Simulation summary

crystal  symmetry  case  theory  remark  result  expt.
orthorhombic silicon diarsenide  -  -  rev-vdW-DF2  -  density 4.24 g/cm³; energy above competing phases -18 meV/atom  density = 4.3 g/cm³
ZrIn  P4/mmm  -  r2SCAN with the coupling to phonons  -  Sommerfeld coefficient γ in r2SCAN, with any correction for spin-orbit coupling 3.60 mJ/(mol K²)  -
In₂CuAgSe₄  I4̄  -  r2SCAN+rVV10  -  bulk modulus 60 GPa  -
WIn₆O₁₂  R3̄  -  hybrid DFT (HSE06)  -  calculated band gap 3.8 eV  -
TbKO₂  P6₃/mmc  -  hybrid DFT (HSE06)  4f levels left out  calculated band gap 5.6 eV  -
Ir₂Hf₂La  I4/mmm  -  Meep, on r2SCAN  -  contrast of the mask's dense lines 93.4 %; mask's difference in best focus between two pitches 9.5 nm  -
rhombohedral AlBiO₃  -  -  hybrid DFT (HSE06)  -  lattice thermal conductivity in its best direction at 300 K by the Boltzmann equation in HSE06 4.45 W/(m K)  -
copper magnesium tin selenide  I4̄  -  r2SCAN+rVV10  -  volume 24 Å³ per atom  -
Ga4GeAs2Te  I-42m  (101) surface  r2SCAN+rVV10  -  surface energy 0.9 J/m²  -
InLa₂Te  R3̄m  -  first-order quasi-harmonic phonons in HSE06 (with r2SCAN's k-mesh correction)  -  volume at 300 K with vibrations by HSE06 34.95 Å³ per atom; share of the positive part of the expansion at 300 K that modes with a negative Grüneisen parameter cancel, by HSE06 10 %  -
Sc2SeS2  Immm  -  HSE06+D3  -  formation energy -2.1 eV per atom  -
Mg₃Ge₉B₃₆C  R3m  -  DFT (r2SCAN)  -  static dielectric constant 18  -
defect chalcopyrite cadmium gallium selenide  -  -  phonons at Γ and the response to a field (r2SCAN+rVV10)  -  static permittivity, as AMSET was given it 9.8; polar phonon's effective energy 25 meV  -
NbTi₄C₄  C2/m  -  DFT (r2SCAN)  -  net magnetic moment 0.0 μB per atom  -
GaGe₂As  I4̄2d  -  r2SCAN+rVV10  -  volume 23 Å³ per atom  -
RbReO4  I41/a  -  DD-r2SCANH with spin-orbit coupling  -  calculated band gap 8.0 eV  -
InNi₄Sb  P6̄m2  -  DFT (r2SCAN)  -  shear modulus 38 GPa; Young's modulus 105 GPa  -
SmIn2Bi  P4/mmm  -  DFT (r2SCAN)  4f moments left out  net magnetic moment 0.0 μB per atom  -
Hf2TiO6  P42/mnm  -  DFT (r2SCAN)  -  shear modulus 112 GPa; Young's modulus 289 GPa  -
Tm3Ni2Ga9  Immm  -  DFT (r2SCAN)  -  formation energy -0.6 eV per atom  -
lithium metagermanate  Cmc2₁  -  DD-RSH-CAM with spin-orbit coupling  -  calculated excess of the least direct gap over the band gap by DD-RSH-CAM 0.01 eV  -
Zn₂Hg₂Te₃S  C2  -  strained cells' levels (r2SCAN, without spin-orbit coupling)  -  electrons' deformation potential 5.8 eV  -
HgMg₃Te₄  P4̄3m  -  an independent-particle absorption spectrum (r2SCAN, shifted to G0W0's gap)  -  calculated height of the onset of absorption above the band gap 0.02 eV; birefringence at 589 nm 0.000; refractive index at 589 nm 2.60  -
Sr₂SbBr  R3̄m  -  r2SCAN+rVV10  -  formation energy -1.7 eV per atom  -